PBEsol with a finer k-mesh on r²SCAN+rVV10 geometries run on a shorted capacitor of polar (Pca21) Hf0.5Zr0.5O2 (001) between Mo(110) electrodes, 8 cation planes thick, ordered alloy, bcc Mo strained to fit the film, abrupt single-domain model, polarization counted from cubic fluorite, with 1 O added for each outermost cation at its top interface, at the top electrode (remark: the same calculation in r2SCAN+rVV10 missed its lab check; includes any change in the interface's bonding) finished: Φn(P away from electrode) − Φn(P toward electrode) = 0.21 eV
r²SCAN+rVV10 run on short-circuited RuAl(110)/Hf0.5Zr0.5O2(001)/RuAl(110) capacitor with a ferroelectric Pca2_1 film, 8 cation planes thick, ordered alloy, CsCl-type RuAl strained to fit the film, abrupt single-domain model, polarization counted from cubic fluorite, with 1/2 O removed and 1/2 F added for each outermost cation at its top interface, at the bottom electrode (remark: this method missed its lab check; includes any change in the interface's bonding) finished: Φn(P away from electrode) − Φn(P toward electrode) = 0.00 eV, screening length λ_eff = 0.000 Å